First-principles data

Formula & System & Theory & Remark & Ga 1s binding energy shift in the initial-state approximation, relative to the Ga mean in the pristine film [eV] & Initial-state Ga 1s core-level binding energy shift relative to the same atom in the defect-free structure [eV] \\
\hline
amorphous phase of In-Ga-Zn-O with 3:1:1 cation stoichiometry & Ga atom (bonded to 4 O and 1 H; to 4 O without the defect; 2.12 Å from the defect) at interstitial H (charge -1; as H on metal; nearest metals Ga at 1.6 Å, Ga at 2.1 Å, Ga at 3.1 Å, In at 3.2 Å and In at 3.2 Å) & DFT-r2SCAN & not checked against measurements; a learned potential made the glass; usually not the lowest form at this charge; without the cell's charged background, about 0.2 eV higher per unit of positive charge; with the core hole its sign may differ & -0.18 & 0.05 \\